Calculated properties

K5Cl3Br2 (space group R-3m, #166) | PBEsol | unit cell dimension a 4.501 angstrom | cell length c 55.25 angstrom | mass density 2.373 g/cm^3 | mean nearest-neighbor separation 3.165 angstrom | shortest bond length from Br to its first coordination sphere 3.248 angstrom | longest Br bond length in the first coordination shell 3.248 angstrom
MoReO5 (space group Cc, #9), at 8 GPa | PBE | unit cell dimension a 12.64 angstrom | b 4.744 angstrom | cell length c 5.336 angstrom | mass density 7.685 g/cm^3 | mean nearest-neighbor separation 1.871 angstrom | shortest bond length from Re to its first coordination sphere 1.834 angstrom
AlInO3 (space group R32, #155) | PBE | unit cell dimension a 5.234 angstrom | cell length c 13.76 angstrom | mass density 5.795 g/cm^3 | mean nearest-neighbor separation 1.991 angstrom
NbTiSr2O6 (space group P4/mmm, #123), +3% biaxial strain in the (001) plane | PBE | unit cell dimension a 4.127 angstrom | cell length c 7.883 angstrom | mass density 5.095 g/cm^3 | mean nearest-neighbor separation 2.167 angstrom | shortest bond length from Nb to its first coordination sphere 1.980 angstrom | longest Nb bond length in the first coordination shell 2.064 angstrom